DFT results

Compound; Space group; Case; Method; Result
RhCoZnGa; F4̄3m; point defect Pb(Ga), 1 of 8 replaced; PBEsol; ΔE_sub 2.12 eV
InGa3PAs3; P1; (010) surface, 4.0 Å film; PET-OMat-S (machine-learned potential); specific surface energy 0.42 J m-2
InGa3N3As; Cm; -; PBEsol; cell volume per atom 14.9 Å³ per atom
Co₆Ga₅Ge; Cmmm; (010) face, 12.1 Å thick film; PBEsol+DMFT; "maximum PM-phase persistent d-shell moment 0.237 Bohr magnetons; largest instantaneous d-shell moment m_inst 1.429 Bohr magnetons; quasiparticle mass renormalisation 1.465"